r²SCAN run on Zn at the Σ3 (112)[1-10] symmetric tilt grain boundary in bcc Mo, one solute atom per 0.73 nm² (remark: this method missed its lab check) finished: segregation energy at the preferred site with respect to the substitutional position in bulk Mo (negative = exothermic) = -0.20 eV